First-principles data

amorphous InZnO_x (In/Zn = 5/1), O atom (bonded to 1 In and 3 Zn; 3.29 Å from the defect) at an O vacancy holding one H (charge +1; as H on metal; the missing O was bonded to 1 In and 2 Zn; nearest metals Zn at 1.8 Å, Zn at 1.9 Å, In at 2.0 Å, In at 3.2 Å and In at 3.7 Å); HSE06 on r2SCAN geometries (remark: such values missed their lab check; a learned potential made the glass); ¹⁷O quadrupolar coupling constant C_Q 3.27 MHz
amorphous In-Zn oxide (In:Zn = 2:1), O atom (bonded to 4 In at 2.04 to 2.35 Å), defect-free, quenched sample 8; LAK on r2SCAN geometries (remark: such values missed their lab check; a learned potential made the glass); ¹⁷O quadrupolar coupling constant C_Q -1.70 MHz
amorphous indium gallium zinc oxide with an atomic ratio of In:Ga:Zn = 1:1:2, O atom (bonded to 1 Ga and 3 Zn at 1.87 to 2.14 Å), defect-free, melt-quenched sample 7; LAK on r2SCAN geometries (remark: such values missed their lab check; a learned potential made the glass); ¹⁷O quadrupolar coupling constant C_Q -2.12 MHz
amorphous indium gallium zinc oxide with an atomic ratio of In:Ga:Zn = 10:1:1, O atom (bonded to 4 In; 3.33 Å from the defect) at interstitial H (charge +1; as a hydroxyl; nearest metals In at 2.7 Å, In at 2.7 Å, In at 2.9 Å, Zn at 3.1 Å and In at 3.1 Å); r2SCAN (remark: such values missed their lab check; a learned potential made the glass); ¹⁷O quadrupolar coupling constant C_Q -1.61 MHz; electric-field-gradient (EFG) asymmetry η 0.35